Calculated properties

At the r²SCAN+rVV10 level, a SrRuO3/t-BaTiO3 (P4mm)/SrRuO3 (001) junction with SrO-terminated electrodes at zero bias (short circuit) (17 cation planes thick, ending in TiO2, at -3% biaxial strain, cubic perovskite SrRuO3 strained to fit the film, abrupt single-domain model, at the interface that the polarization points toward) (remark: not checked against measurements) shows a N_contacts/A for Ti(film)–O(electrode) of 6.8 per nm², a d_min(Ti_film–O_electrode) of 1.82 Å, an average Ti(film)–O(electrode) bond length of 1.82 Å, a N_contacts/A for O(film)–Sr(electrode) of 27.0 per nm², a d_min(O_film–Sr_electrode) of 2.87 Å and an average O(film)–Sr(electrode) bond length of 2.87 Å.